Calculated properties

Be2TeSe [I-42d], Se on Te's site, in the growth that favours it most by r2SCAN with HSE06 band edges → formation energy with Fermi level in mid gap 0.05 eV
ε-GaSe, N at the Se position, 2i site at (2/3, 1/3, 0.15), under the growth conditions most favorable for the defect by r2SCAN+rVV10 with HSE06 band edges → formation energy with Fermi level in mid gap 1.46 eV